First-principles data

Experimentally, KCNS (Pbcm) has a formation enthalpy of -203.4 kJ/mol, or -0.527 eV/atom (298 K). LDA gives orthorhombic KCNS (remark: doubtful: it includes the strain energy of another functional's geometry) a formation energy per atom of -0.49 eV per atom.
rev-vdW-DF2 predicts that RuSn3Pb5 in Amm2 (remark: doubtful: the cell and its end members may not have kept one structure) has an energy of mixing ΔE_mix (reference states: RuSn₈ and RuPb₈, both in space group P6̄2m) of 13.42 meV atom⁻¹.